Simulation summary

Formula; Space group; Theory; Average Sr Bader charge [e]; Average Pd Bader charge [e]; Average Zn Bader charge [e]
Zn4Pd4Sr3; I-43m; r2SCAN; 1.36; -0.88; -0.14